Simulation summary

Crystal	Space group	Functional	Result
Mg$_3$Ag$_5$Sn	P6$_3$/mcm	r²SCAN	unscreened plasma energy of free electrons 5.89 eV; least unscreened plasma energy over polarisations 5.34 eV; lowest plasmon 8.47 eV; plasmonic quality −ε1/ε2 at 633 nm 1.2; sunlight absorbed by an opaque piece 22 %; daylight through a 10 nm film 21 %
Ta$_5$Sb	Cmmm	r²SCAN	unscreened plasma energy of free electrons 3.89 eV; least unscreened plasma energy over polarisations 3.27 eV; lowest plasmon 20.95 eV; plasmonic quality −ε1/ε2 at 633 nm 0.05; sunlight absorbed by an opaque piece 42 %; daylight through a 10 nm film 20 %
Sr$_2$Zn$_5$Ga$_3$	P$\bar{4}$m2	r²SCAN	unscreened plasma energy of free electrons 5.48 eV; least unscreened plasma energy over polarisations 4.76 eV; lowest plasmon 11.95 eV; plasmonic quality −ε1/ε2 at 633 nm 0.21; sunlight absorbed by an opaque piece 34 %; daylight through a 10 nm film 24 %
CaPt$_6$Al$_{12}$	R$\bar{3}$m	r²SCAN	unscreened plasma energy of free electrons 1.86 eV; least unscreened plasma energy over polarisations 1.76 eV; lowest plasmon 17.44 eV; sunlight absorbed by an opaque piece 46 %; daylight through a 10 nm film 17 %; width of hyperbolic range 0.00 eV